DFT results

Within GGA-PBEsol, the (100) face of TiMo2Ge [Fm-3m, no. 225] is found to have an E_surf of 1.86 J m⁻².